Task: estimate the r2SCAN result for Ga on Si's site next to interstitial Fe in diamond cubic Si (space group Fd-3m) (in its lowest form at each charge).
Answer: transition level above valence band (+1/0) 0.03 eV, pressure coefficient of the transition level's height above the valence band (+1/0) -10 meV/GPa and pressure coefficient of the transition level's depth below the conduction band (+1/0) -7 meV/GPa

Q: What does HSE06 on r²SCAN geometries give for a Ga atom (bonded to 4 O at 1.88 to 1.90 Å) in amorphous In-Ga-Zn oxide (In:Ga:Zn = 3:2:1) (defect-free, quenched sample 5) (remark: such values missed their lab check; a learned potential made the glass)?
A: The quadrupole coupling C_Q of ⁷¹Ga is 12.9 MHz.

Q: What does HSE06 give for the oxygen-hafnium pair (Oᵢ–Hf_La) in hexagonal La₂O₃ (most stable configuration of each charge state) (remark: the supercell may bias an open shell's anisotropy; not checked against measurements)?
A: The transition level above the valence band top at a hydrostatic volume change of -1.5% (+2/+1) is 0.475 eV, the transition level above the valence band top at a hydrostatic volume change of +1.5% (+2/+1) is 0.562 eV, the transition level above the valence band top at -2% biaxial strain in the (001) plane (+2/+1) is 0.420 eV, the transition level above the valence band top at +2% biaxial strain in the (001) plane (+2/+1) is 0.505 eV, the transition level above the valence band top at -1% strain under uniaxial stress along [100] in the most favourable orientation (+2/+1) is 0.467 eV and the transition level above the valence band top at +1% strain under uniaxial stress along [100] in the most favourable orientation (+2/+1) is 0.490 eV.

Task: estimate the r2SCAN result for interstitial H near the Al₂SiO₅/GaN(0001) interface (1.8 Å into the GaN from interface 1, the Ga face, (0001), of GaN against Al2SiO5, bonded to 1 N at charge +1, bonded to 1 Ga at charge -1, Fermi level at the VBM of GaN, against H2 molecules) (remark: one site in one model; the H stays a proton, with its electrons on the stack's own atoms; not checked against measurements).
Answer: formation energy (charge 0) 1.99 eV

Task: estimate the r2SCAN result for an In atom (bonded to 6 O; to 5 O without the defect; 2.55 Å from the defect) at interstitial H (charge -1; as a hydroxyl; nearest metals In at 2.5 Å, In at 2.7 Å, In at 2.8 Å, Ga at 2.8 Å and Ga at 2.9 Å) in amorphous In-Ga-Zn oxide (In:Ga:Zn = 10:1:1) (remark: such values missed their lab check, which had only other elements; a learned potential made the glass; it may ionize in a larger cell; metals trap two of the electrons, and in HSE06 such forms are almost never as stable as charge +1).
Answer: quadrupole coupling C_Q of ¹¹⁵In -210 MHz and field-gradient asymmetry η 0.72

Task: estimate the HSE06 ΔSCF on r²SCAN geometries result for a substitutional scandium impurity at the silicon site (ScSi) in 4H-CSi (4H polytype, charge -1, on the Si site with 4 C at 1.88 to 1.89 Å, atom: Si with 4 C at 1.82 to 1.90 Å, 3.1 Å from the defect) (remark: such values missed their lab check; the frozen core may make Si's shifts 10 to 20% too large).
Answer: core-level Si 2p binding-energy shift (relative to the same site in the perfect crystal) -0.50 eV and core-level Si 2p binding-energy shift (relative to the mean over Si's sites in the perfect crystal) -0.52 eV

Task: estimate the rev-vdW-DF2 result for the band of the antisymmetric C-H stretch of CH3 bonded to Si (the higher in wavenumber of 2 such; 2 modes per cell) at the reacting site after the step SiMe3(NMe2) → SiMe3* + NMe2* on bare Al(111) surface (1.1 nm² surface cell) (remark: not checked against measurements; the product may have lower forms).
Answer: infrared intensity (per cell, field normal to the surface) 0.5 km/mol

Q: What does r2SCAN give for an O atom (neighbours Zn at 1.92 Å (which has 4 O), In at 2.12 Å (4 O), In at 2.31 Å (4 O), In at 2.32 Å (6 O); 3.49 Å from the defect) at an O vacancy holding one H (charge 0; as H on metal; the missing O was bonded to 3 In; nearest metals In at 2.3 Å, In at 2.3 Å, In at 3.0 Å, Zn at 3.2 Å and Ga at 3.2 Å) in a-InGaZnO₄ (low density, 4.75 g/cc) (remark: a learned potential made the glass; this form is never the stable one in HSE06)?
A: The net s spin on the atom (in its PAW sphere) is 0.012 electrons and the net p spin on the atom (in its PAW sphere) is 0.083 electrons.

Task: estimate the optB88-vdW//rev-vdW-DF2 result for CH₃O on Cl-precovered Mo(321) (7.2 Cl/nm²) (supercell area of 1.11 nm²) (remark: the same calculation in rev-vdW-DF2 missed its lab check on clean surfaces).
Answer: formation energy (against CH4(g), H2O(g) and H2(g)) -0.47 eV and change in adsorption energy from the clean surface (positive if weaker) 0.45 eV

Q: What does r2SCAN give for an O atom (bonded to 2 In and 1 Ga; 3.15 Å from the defect) at an O vacancy (charge 0; the missing O was bonded to 2 In, 1 Ga and 1 Zn; nearest metals Zn at 1.7 Å, Ga at 2.0 Å, In at 2.4 Å, In at 2.6 Å and Ga at 3.2 Å) in amorphous multicomponent oxide with In, Ga and Zn cations in a mole ratio of 4:1:1 (remark: not checked against measurements; a learned potential made the glass; with the core hole its sign may differ)?
A: The initial-state O 1s binding-energy shift (relative to its element's mean in the defect-free film) is 0.45 eV and the initial-state O 1s binding-energy shift (relative to the same atom without the defect) is 0.33 eV.

Q: What does CCSD(T)//ωB97X-D3(BJ) give for the gas-phase dissociation FeCpH(CO) → FeH(CO) + Cp (remark: not checked against measurements; some of this molecule's thresholds have a large triples correction)?
A: The bond dissociation energy at 0 K is 3.55 eV.

Q: What does r²SCAN on HSE06 geometries give for the copper-gallium pair (Cuᵢ–Ga_Si) in alpha-quartz O₂Si (space group P3₂21) (charge -1, spin 1/2, about C1 symmetry, nucleus: O with 1 Si at 1.60 Å, 1 Ga at 1.85 Å and 1 Cu at 1.96 Å, 1.96 Å from the atom with the most spin) (remark: this charge is never the stable one; the sign means little, as η is near 1)?
A: The quadrupole coupling eQVzz/h of ¹⁷O is -3.90 MHz.

Q: What does r²SCAN+rVV10//rev-vdW-DF2 give for AlH(CH3) adsorbed on Al/Ni-terminated NiAl(110) precovered with 3.0 (EtCp) per nm² (1.64 nm² cell) (remark: the same calculation in rev-vdW-DF2 missed its lab check on clean surfaces; an adsorbed state may be short-lived; the clean surface's cell may differ in width)?
A: The change in adsorption energy from the clean surface (positive if weaker) is 0.31 eV.

Q: What does HISS give for C on O's site with added H near the interface of amorphous SiO2 on β-Ga2O3(-201) (3.2 Å deep, β-Ga₂O₃ side of interface 1) (remark: one site in one model; not checked against measurements)?
A: The binding energy (positive if bound) relative to a free H atom (charge +1 before and after) is 3.70 eV and the binding energy (positive if bound) relative to a free H atom (charge 0 before and after) is 3.32 eV.

Q: What does PBEsol on rescaled r²SCAN geometries give for a free-standing 1.82 nm thick (111) film of OsAl (space group Pm-3m) (21 atomic layers, both faces Al-terminated, 300 K, current along [10-1]) (remark: not checked against measurements)?
A: The ballistic conductance per width is 19.4 G₀/nm, the ballistic conductance per cross-sectional area is 0.828 ×10¹⁵ S/m², the ratio to the bulk's ballistic conductance per area is 0.604 and the ratio to the bulk's conductivity (at the same constant relaxation time) is 0.318.

Task: estimate the RPBE result for Pt_1 on clean RuO₂(110) (remark: the same calculation in r2SCAN+rVV10 missed its lab check on metal adatoms; the slab's magnetism may be an artefact).
Answer: adsorption energy from the free atom (negative if bound) -2.617 eV

Q: What does r2SCAN give for O vacancy with added F near the amorphous HfO₂/amorphous Al₂O₃ interface (at a depth of 5.5 Å in amorphous HfO₂ from interface 1) (remark: one site in one model; a lower structure may be missing; includes a wider rearrangement of the stack; not checked against measurements)?
A: The binding energy (positive if bound) relative to interstitial F 5.2 Å into the amorphous HfO2 (Fermi level at the VBM of amorphous HfO2) is 1.03 eV and the binding energy (positive if bound) relative to interstitial F 5.2 Å into the amorphous HfO2 (Fermi level at mid-gap of amorphous HfO2) is 1.03 eV.

Task: estimate the B2GP-PLYP-D3(BJ)//ωB97X-D3(BJ) result for the gas-phase dissociative electron attachment e⁻ + CrO2(NEtMe)2 → CrO(NEtMe)2⁻ + O (remark: not checked against measurements; the double hybrid and the other functionals disagree).
Answer: thermochemical threshold energy at 0 K 5.75 eV

Q: What does r2SCAN give for an O atom (bonded to 4 In; 2.82 Å from the defect) at an O vacancy with one H 2.8 Å away (charge -1; as H on metal; the missing O was bonded to 4 In; the metals nearest to the vacant site are In at 1.8 Å, In at 2.1 Å, In at 2.1 Å, In at 2.6 Å and In at 3.7 Å) in amorphous In₂O₃ (remark: not checked against measurements; a learned potential made the glass; it may ionize in a larger cell; metals trap two of the electrons, and in HSE06 such forms are almost never as stable as charge +1; without the cell's charged background, about 0.2 eV higher per unit of positive charge; with the core hole its sign may differ)?
A: The initial-state O 1s binding-energy shift (relative to its element's mean in the defect-free film) is -0.22 eV and the initial-state O 1s binding-energy shift (relative to the same atom without the defect) is -0.04 eV.

Task: estimate the PBEsol at r²SCAN's lattice result for C on O's site next to Li on Ga's site in beta-Ga2O3 (space group C2/m) (charge +2, at a 6-fold site of Ga, 3-fold site of O and a 4-fold site of O, C1 symmetry, local vibrational mode: the highest of 3, mainly a stretch of O-C) (remark: its lab check passed, but had no case like this; the structure may be metastable in r2SCAN).
Answer: harmonic wavenumber 1353 cm-1

Q: What does RPBE//rev-vdW-DF2 give for the surface reaction H₂O* + I* → HI* + OH* on an Al/Cu-terminated η2-CuAl(001) slab in the b < c < a axis setting (remark: not checked against measurements)?
A: The reaction energy (each species adsorbed separately) is 0.91 eV.

Q: What does r²SCAN ΔSCF on r²SCAN+rVV10 geometries give for an F atom (bonded to Si of the surface; one of 2 alike) of reacted XeF2 (split into Xe (on Si) and 2 × F (on Si)) on bare β-Si₃N₄ (0001) surface (coverage = 0.67/nm2) (remark: not checked against measurements; the surface is metastable, as it has a lower form; other products may be lower)?
A: The core-level F 1s binding-energy shift (relative to F bonded to Xe in gaseous XeF2) is -0.06 eV, the initial-state part of the F 1s shift (relative to F bonded to Xe in gaseous XeF2) is 0.23 eV and the final-state (screening) part of the F 1s shift (relative to F bonded to Xe in gaseous XeF2) is -0.29 eV.

Task: estimate the DD-RSH-CAM result for a substitutional potassium impurity at the aluminum site (KAl) in luzonite-type AlAs₄Ga₃ (ordered alloy) (remark: a charge may not be stable).
Answer: transition level above valence band (-1/-2) 0.87 eV and transition level below conduction band (-1/-2) 1.02 eV

Q: What does PBEsol ΔSCF on r²SCAN+rVV10 geometries give for a surface Ta atom (bonded to 10 Ta, and to O and C of the adsorbate; 0.1 Å above the adsorbate-free surface's top heavy atom; one of 5 alike) beside the adsorbed product of the step Mo(CO)6 → Mo(CO)5* + CO* on bare Ta(110) (coverage 0.81 per nm²) (remark: its lab check passed, but had no case like this; the product may have lower forms)?
A: The core-level Ta 4f7/2 binding energy (from the Fermi level, calibrated to one measured line) is 22.24 eV and the core-level Ta 4f7/2 binding-energy shift (relative to the substrate's own line) is 0.68 eV.

Task: estimate the r²SCAN+rVV10 result for one H2 molecule on free-standing graphene with a 16-atom hole (four rings, fused as in pyrene) whose 10 rim atoms are replaced by O (remark: r2SCAN+rVV10 missed its lab check on the few such cases measured; only a gas that has settled in a well meets a barrier).
Answer: energy relative to the free gas (at the transition state for passing through) -0.021 eV

Task: estimate the DD-PBE0 on HSE06 geometries result for the lithium-boron pair (LiAl–BAl) in AlN (charge -1, spin 1/2, about C1 symmetry, nucleus: N with 1 B at 1.67 Å and 3 Al at 1.93 to 1.94 Å, 2.5 Å from the atom with the most spin).
Answer: isotropic ¹⁴N hyperfine coupling a 14.8 MHz, axial ¹⁴N hyperfine coupling b (A∥ = a + 2b) 4.81 MHz, quadrupole coupling eQVzz/h of ¹⁴N 1.55 MHz and net spin on the atom (in its Voronoi cell) 0.088 electrons

Q: What does LDA give for an SnS-type monolayer of SnSiTe₂ (Si and Te above, Sn and Te below) (after relaxation of an initially polar structure) (remark: not checked against measurements; another form is lower than the polar one)?
A: The valence band maximum relative to the vacuum above is -4.326 eV and the conduction band minimum relative to the vacuum above is -3.831 eV.

Q: What does PBEsol ΔSCF on r²SCAN geometries give for a Ti atom (bonded to 3 N at 2.04 to 2.13 Å, 1 O at 2.25 Å and 1 Si at 2.57 Å; bonded to the added Si; in the electrode's outer plane that the polarization points towards) at Si on Zr's site (2.1 Å into the orthorhombic Hf0.5Zr0.5O2 from the electrode's outer plane that the polarization points towards) in a stack of orthorhombic Hf0.5Zr0.5O2 between TiN(111) electrodes (remark: atoms' shifts narrowly missed their lab check; one small model of the interface; includes a wider rearrangement of the stack; atoms move off their sites; the stack's own moments are left out)?
A: The core-level Ti 2p binding-energy shift (relative to the same atom without the defect) is -0.33 eV, the initial-state part of the Ti 2p shift (relative to the same atom without the defect) is -0.45 eV and the final-state (screening) part of the Ti 2p shift (relative to the same atom without the defect) is 0.12 eV.

Task: estimate the rev-vdW-DF2 result for Hf(HN(CH3)2)(N(CH3)2)(NH2)Cp adsorbed on Hf/N-terminated HfN(100) (remark: this method missed its lab check; some starts fell apart, so it may be short-lived).
Answer: formation energy (against Hf(s), CH4(g), NH3(g) and H2(g)) 4.49 eV

Task: estimate the r²SCAN+rVV10 result for the reaction Si-CH3 + CH3OH → Si-OCH3 + CH4 of one molecule with one Si-CH3 bond in hydrogenated amorphous SiC with 42 atomic percent hydrogen (simulated as Si₄₀C₄₄H₆₀) (silicon–carbon bond of 1.86 Å taken as representative, attacked silicon with 4 C neighbours, leaving carbon bonded to 3 H and 1 Si at 107°, 113° and 114° to the bond, in the product) (remark: the glass is a bond-switching model).
Answer: distance from the attacked Si to the molecule's O 1.64 Å

Task: estimate the HSE06 result for a Ga dangling bond with three As back-bonds plus an added F atom near the interface between HfO₂ and GaAs(110) (depth 0.9 Å in GaAs from interface 1, upper GaAs(110)/HfO₂ interface) (remark: one site in one model; shallow levels aren't counted; a lower structure may be missing; the passivant also bonds to other atoms).
Answer: stable charge across the gap of GaAs 0.00 e

Task: estimate the r²SCAN ΔSCF on HSE06 geometries result for a Si atom (bonded to 1 H at 1.74 Å and 4 C at 1.89 to 1.97 Å; bonded to the added H; 3.7 Å into the 4H-SiC from the interface) at interstitial H (charge -1; 3.7 Å into the 4H-SiC from the interface) in a stack of nitrided SiO2 on 4H-SiC(11-20) (remark: atoms' shifts narrowly missed their lab check; one small model of the interface; the frozen core made Si's shifts 12% too large in test molecules).
Answer: core-level Si 2p binding-energy shift (relative to the same atom without the defect) -0.63 eV